Calculated properties

According to r²SCAN, the Σ67 (337)[1-10] symmetric tilt grain boundary in rock-salt MgO (remark: from thin grains and few k-points, so it can be tenths of an eV off; the two grains' band edges are offset, which narrows the gap) has a highest occupied level relative to the bulk valence band maximum of 0.21 eV and a lowest empty level relative to the bulk conduction band minimum of -1.40 eV.